DFT results

Crystal  Symmetry  System  Functional  Remark  Result
triclinic Hf3Zr2S6Te4  #1  neutral Te on the S site (Te_S) (site 6 of 6), supercell of 30 atoms  BEEF-vdW  -  DOS within ~0.4 eV of EF 0.217 states/eV per atom
L12-ordered Fe3Pt  -  Zn substitutional on Pt (Zn_Pt), 25% Zn-doped  HSE06  doubtful: the cells may be in different spin or electronic states, so their differences needn't come from the stated change  DOS within ~0.4 eV of EF 0.308 states/eV per atom; spin polarisation near the Fermi level -36.69 %; total magnetization of the cell 38.66 μ_B; maximum local spin moment 3.274 μ_B
cubic Ni3CuAl4  #229  neutral Cu on the Al site (Cu_Al), supercell of 32 atoms  r²SCAN+rVV10  -  DOS within ~0.4 eV of EF 0.361 states/eV per atom
W3Ge  Pm-3n  neutral W vacancy, 32-atom cell  HSE12s  -  DOS within ~0.4 eV of EF 0.378 states/eV per atom
monoclinic Ca2Cr3O8  #12  -  PBEsol  -  DOS within ~0.4 eV of EF 0.445 states/eV per atom; spin polarisation near the Fermi level 99.97 %; maximum local spin moment 1.865 μ_B
rhombohedral Y8PtSe3S4  #166  neutral interstitial B atom (B_i), supercell of 32 atoms  optB88-vdW  -  DOS within ~0.4 eV of EF 0.450 states/eV per atom
Mn2FeCo5B4  Cm  neutral Co vacancy (site 2 of 5), 36-atom cell  HSE06  -  DOS within ~0.4 eV of EF 0.199 states/eV per atom; spin polarisation near the Fermi level -9.87 %; total magnetization of the cell 46.88 μ_B; maximum local spin moment 3.231 μ_B
monoclinic Pt4S2Se3Te3  #6  neutral vacancy on the Se sublattice (V_Se) (site 1 of 3), supercell of 24 atoms  LDA  -  DOS within ~0.4 eV of EF 0.332 states/eV per atom
tetragonal LaAg2Al2  #129  -  r²SCAN+SOC  -  DOS within ~0.4 eV of EF 0.567 states/eV per atom
tetragonal Nb8Pd  #139  neutral Pd on the Nb site (Pd_Nb) (8-fold site), supercell of 27 atoms  r2SCAN  -  DOS within ~0.4 eV of EF 0.935 states/eV per atom
hexagonal YRh2Zn3  #191  Ag substitutional on Rh (Ag_Rh), on 1 of 12 sublattice sites  r²SCAN+SOC  -  DOS within ~0.4 eV of EF 0.536 states/eV per atom
trigonal Ga2Al4N3As3  #156  neutral vacancy on the Ga sublattice (V_Ga) (4-fold site), supercell of 36 atoms  SCAN  -  DOS within ~0.4 eV of EF 0.119 states/eV per atom
AuAgIn4  P4/mmm  neutral Ag vacancy, 24-atom cell  r²SCAN+SOC  -  DOS within ~0.4 eV of EF 0.355 states/eV per atom
trigonal La2Cu3Ga6  #157  -  r2SCAN  -  DOS within ~0.4 eV of EF 0.488 states/eV per atom
cubic Sc4Ge3  #220  -  PBEsol  -  DOS within ~0.4 eV of EF 0.519 states/eV per atom; arithmetic mean of the Voigt and Reuss shear moduli 54.86 GPa; Young's modulus (Voigt–Reuss–Hill average) 136.4 GPa; single-crystal elastic constant C11 187.9 GPa; single-crystal elastic constant C12 38.97 GPa; single-crystal elastic constant C44 44.64 GPa
tetragonal Ni6AuCu2Sn3  #139  neutral Sn on the Cu site (Sn_Cu), supercell of 24 atoms  r2SCAN  -  DOS within ~0.4 eV of EF 0.492 states/eV per atom
CaMgYZn  F-43m  -  HSE06  -  DOS within ~0.4 eV of EF 0.566 states/eV per atom
monoclinic Fe2CuCo2Pt4  #12  -  PBEsol  -  DOS within ~0.4 eV of EF 0.957 states/eV per atom; spin polarisation near the Fermi level -36.10 %; maximum local spin moment 2.738 μ_B; excess enthalpy over a mechanical mixture of C2/m Fe3Co2Pt4 and C2/m Cu3Co2Pt4 4.310 meV per atom
MgLaPt  P31m  neutral N interstitial, 27-atom cell  HSE12s  -  DOS within ~0.4 eV of EF 0.554 states/eV per atom
Pd3S8  R-3  neutral H interstitial, 33-atom cell  BEEF-vdW  -  DOS within ~0.4 eV of EF 0.482 states/eV per atom
rhombohedral Zr2Mo2C3  #160  neutral vacancy on the Zr sublattice (V_Zr) (6-fold site), supercell of 28 atoms  r²SCAN+D3(BJ)-ATM  -  DOS within ~0.4 eV of EF 0.480 states/eV per atom
tetragonal Ba2PdAg3Sb4  #115  Cd substitutional on Ag (Cd_Ag) (4-fold site), on 1 of 12 sublattice sites  r2SCAN  -  DOS within ~0.4 eV of EF 0.395 states/eV per atom
Ca2HfZrSb4  P2/m  neutral Hf-on-Ca antisite (site 1 of 2), 32-atom cell  MS-PBEl  -  DOS within ~0.4 eV of EF 0.320 states/eV per atom
tetragonal TiTa2Nb5  #139  neutral Nb on the Ti site (Nb_Ti), supercell of 32 atoms  r²SCAN+rVV10+SOC  -  DOS within ~0.4 eV of EF 1.428 states/eV per atom